Simulation summary

A (11-20) film of HfWC (about 8 Å thick) was studied in GGA-PBE, where its vacuum work function equals 3.49 eV. Within GGA-PBEsol, the (100) face of marcasite-type CuSe2 (12.5 Å slab) is found to have a vacuum work function of 5.03 eV. The (10-10) face of trigonal PdTe2 (palladium telluride) in P-3m1, #164 (7.1 Å slab) was studied in GGA-PBE, where its vacuum work function equals 4.79 eV. A phosphorus dopant on a bromine site in a sheet of Y2C2IBr (1 out of 4) was studied in GGA-PBE (remark: doubtful), where its vacuum work function equals 5.00 eV. The (110) surface of TiNbSi4 in F222 (8.3 Å film) was studied in GGA-PBEsol, where its vacuum work function equals 4.26 eV. Within r²SCAN, the (001) surface of rock-salt TiN in Fm-3m (18.9 Å film) is found to have a vacuum work function of 2.77 eV. Experiment gives TiN (Fm-3m) a work function of 4.7 eV. The (11-20) surface of δ-WN in P-6m2 (5.7 Å film) was studied in GGA-PBEsol, where its vacuum work function equals 4.49 eV. When WN (phase not stated) is measured, the work function is 5 eV (capacitor top electrode material). The (0001) face of D019 Ni3Sn (8.4 Å slab) was studied in GGA-PBE, where its vacuum work function equals 4.57 eV. Within rVV10, the (0001) surface of SnGe in R-3m (14.1 Å film, hydrogen-capped) is found to have a vacuum work function of 4.63 eV. Within optB88-vdW, a sheet of HfSn3Te2S6 (remark: doubtful) is found to have a vacuum work function of 5.60 eV. A (10-10) film of TaN (about 7 Å thick, with V for the outermost Ta) was studied in DFT-LDA, where its vacuum work function equals 4.23 eV. The (11-20) face of hexagonal MoN (molybdenum nitride) in P63/mmc, #194 (4.3 Å slab) was studied in vdW-DF-cx, where its vacuum work function equals 3.96 eV. In the lab, MoN (phase not stated) shows a work function of 5.33 eV (capacitor top electrode material). The (001) face of monoclinic IrCoSi2 (iridium cobalt silicide) in P21, #4 (4.6 Å slab) was studied in r2SCAN+rVV10, where its vacuum work function equals 4.78 eV. Within GGA-PBEsol, the (11-20) face of rhombohedral TaHgS2 (tantalum mercury sulfide) in R-3m, #166 (9.9 Å slab) is found to have a vacuum work function of 4.94 eV. Within RPBE, a (100) film of ordered Zr0.5Ti0.5Si (ca. 7 Å thick, in the ordered crystal's own setting, outermost Ti sites occupied by Ta) is found to have a vacuum work function of 3.74 eV. The (11-20) face of hexagonal Nb2CO in P-6m2, #187 (6.0 Å slab) was studied in GGA-PBE, where its vacuum work function equals 3.95 eV. A sheet of HfSTe in P3m1 (1 layer) was studied in vdW-DF-C09, where its vacuum work function equals 4.79 eV. Within GGA-PBE, the (001) surface of Pd in Fm-3m (5.9 Å film) is found to have a vacuum work function of 5.11 eV. In experiments on Pd (Fm-3m), the work function is 5 eV (photoelectric). Within GGA-PBE, the (110) surface of CsRbPt3S4 in Fmm2 (11.0 Å film) is found to have a vacuum work function of 4.00 eV. Within GGA-PBEsol, the (001) face of cubic intermetallic FeRu in Fd-3m, #227 (5.5 Å slab) (remark: not the ground state) is found to have a vacuum work function of 4.86 eV. Within GGA-PBEsol, the (110) face of L10 FeNi in P4/mmm, #123 (3.5 Å slab) is found to have a vacuum work function of 4.73 eV. Within PBE+D3(BJ), the (11-20) face of rhombohedral Si2CGe in R3m, #160 (8.5 Å slab) is found to have a vacuum work function of 4.59 eV. Within DFT-LDA, the (010) surface of InGaSb2 in Cm (5.7 Å film) is found to have a vacuum work function of 4.49 eV. Within rev-vdW-DF2, a sheet of monoclinic CrPt3Se8 (chromium platinum selenide) in P2/m, #10 (2 monolayers) is found to have a vacuum work function of 5.55 eV. The (001) face of monoclinic intermetallic Al2Cu in C2/m, #12 (4.5 Å slab) was studied in GGA-PBEsol, where its vacuum work function equals 4.65 eV. Within GGA-PBEsol, a sulfur dopant on a nitrogen site in a sheet of TiNI (1 out of 8) (remark: doubtful) is found to have a vacuum work function of 4.84 eV. The (110) surface of V2WTi in Fm-3m (4.3 Å film) was studied in GGA-PBEsol, where its vacuum work function equals 4.49 eV. The (10-10) surface of LaNiZn in P-62m (6.2 Å film) was studied in GGA-PBE, where its vacuum work function equals 2.08 eV. The (0001) face of rhombohedral Fe2O3 (iron oxide) in R-3c, #167 (8.8 Å slab) was studied in GGA-PBEsol, where its vacuum work function equals 3.81 eV. When Fe2O3 (α, R-3c) is measured, the work function is 4.5 eV (single crystal, (0001) face, ion-bombarded surface). Within r²SCAN, the (11-20) face of rhombohedral intermetallic Y4AgHg2In in R-3m, #166 (12.9 Å slab) is found to have a vacuum work function of 3.66 eV. The (10-10) face of trigonal TaMoN2 (tantalum molybdenum nitride) in P-3m1, #164 (5.0 Å slab) was studied in GGA-PBE, where its vacuum work function equals 4.63 eV. The (100) face of D022 NbPd3 (7.8 Å slab) was studied in GGA-PBEsol, where its vacuum work function equals 4.78 eV.